Crystal; Symmetry; Theory; Remark; Hole mass (harmonic mean over directions) [m_e]
KRb3AuBr2Cl; Pm; HLE17; doubtful; 4.076